According to rev-vdW-DF2, the N₂H₄ adsorbate on Ir(211) (remark: this method missed its lab check on binding energies) has a harmonic ΔG_ads at 200 °C, 10 Pa of -0.78 eV, a harmonic ΔG_ads at 300 °C, 10 Pa of -0.53 eV and a harmonic ΔG_ads at 400 °C, 10 Pa of -0.27 eV. At the optB88-vdW//rev-vdW-DF2 level, adsorbed HCp on the (111) surface of NiSi terminated by both nickel and silicon (remark: the same calculation in rev-vdW-DF2 missed its lab check on binding energies) shows a harmonic ΔG_ads at 200 °C, 10 Pa of -0.42 eV, a harmonic ΔG_ads at 300 °C, 10 Pa of -0.12 eV and a harmonic ΔG_ads at 400 °C, 10 Pa of 0.18 eV. At the r²SCAN+rVV10//rev-vdW-DF2 level, Al(CH3)ClI adsorbed on Al-terminated Al3Ta(110) (remark: the same calculation in rev-vdW-DF2 missed its lab check on binding energies) shows a harmonic ΔG_ads at 200 °C, 10 Pa of -0.85 eV, a harmonic ΔG_ads at 300 °C, 10 Pa of -0.58 eV and a harmonic ΔG_ads at 400 °C, 10 Pa of -0.30 eV. According to r²SCAN+rVV10//rev-vdW-DF2, AlH₂Cl adsorbed on the Al/Ir termination of IrAl(110) (remark: the same calculation in rev-vdW-DF2 missed its lab check on binding energies; a bond is so stretched that an adsorbate may be little more than its pieces) has a harmonic ΔG_ads at 200 °C, 10 Pa of -2.96 eV, a harmonic ΔG_ads at 300 °C, 10 Pa of -2.71 eV and a harmonic ΔG_ads at 400 °C, 10 Pa of -2.47 eV. At the rev-vdW-DF2 level, the C(CO)CHCHCHCH ring adsorbed on Rh(211) (remark: this method missed its lab check on binding energies) shows a harmonic ΔG_ads at 200 °C, 10 Pa of -2.31 eV, a harmonic ΔG_ads at 300 °C, 10 Pa of -2.00 eV and a harmonic ΔG_ads at 400 °C, 10 Pa of -1.70 eV. According to optB88-vdW//rev-vdW-DF2, AlH2(N(CH3)2) adsorbed on Al-terminated RuAl(100) (remark: the same calculation in rev-vdW-DF2 missed its lab check on binding energies) has a harmonic ΔG_ads at 200 °C, 10 Pa of -1.29 eV, a harmonic ΔG_ads at 300 °C, 10 Pa of -1.00 eV and a harmonic ΔG_ads at 400 °C, 10 Pa of -0.72 eV. At the RPBE//rev-vdW-DF2 level, NH₃(ads) on TiSi(210) (Si-term., b < c < a) (remark: the same calculation in rev-vdW-DF2 missed its lab check on binding energies) shows a harmonic ΔG_ads at 200 °C, 10 Pa of 0.36 eV, a harmonic ΔG_ads at 300 °C, 10 Pa of 0.58 eV and a harmonic ΔG_ads at 400 °C, 10 Pa of 0.79 eV. According to RPBE//rev-vdW-DF2, the BHBr₂ adsorbate on Mo(111) (remark: the same calculation in rev-vdW-DF2 missed its lab check on binding energies) has a harmonic ΔG_ads at 200 °C, 10 Pa of -0.71 eV, a harmonic ΔG_ads at 300 °C, 10 Pa of -0.45 eV and a harmonic ΔG_ads at 400 °C, 10 Pa of -0.20 eV. At the r²SCAN+rVV10//rev-vdW-DF2 level, SiCl₃CH₃ adsorbed on Si-terminated PtSi(011) (axes b < a < c) (remark: the same calculation in rev-vdW-DF2 missed its lab check on binding energies) shows a harmonic ΔG_ads at 200 °C, 10 Pa of 0.76 eV, a harmonic ΔG_ads at 300 °C, 10 Pa of 1.00 eV and a harmonic ΔG_ads at 400 °C, 10 Pa of 1.23 eV. According to r²SCAN+rVV10//rev-vdW-DF2, atomic Br adsorbed on Mo/N-terminated β-Mo2N(001) (remark: the same calculation in rev-vdW-DF2 missed its lab check on binding energies) has a harmonic ΔG_ads at 200 °C, 10 Pa of -3.19 eV, a harmonic ΔG_ads at 300 °C, 10 Pa of -2.99 eV and a harmonic ΔG_ads at 400 °C, 10 Pa of -2.79 eV. According to r²SCAN+rVV10//rev-vdW-DF2, Al(hfac)(CH3)2 adsorbed on Al-terminated θ-CuAl2(001) (hfac: hexafluoroacetylacetonate) (remark: the same calculation in rev-vdW-DF2 missed its lab check on binding energies) has a harmonic ΔG_ads at 200 °C, 10 Pa of -1.03 eV, a harmonic ΔG_ads at 300 °C, 10 Pa of -0.70 eV and a harmonic ΔG_ads at 400 °C, 10 Pa of -0.38 eV. At the optB88-vdW//rev-vdW-DF2 level, the NO adsorbate on Ni(111) (remark: the same calculation in rev-vdW-DF2 missed its lab check on binding energies) shows a harmonic ΔG_ads at 200 °C, 10 Pa of -1.35 eV, a harmonic ΔG_ads at 300 °C, 10 Pa of -1.10 eV and a harmonic ΔG_ads at 400 °C, 10 Pa of -0.85 eV.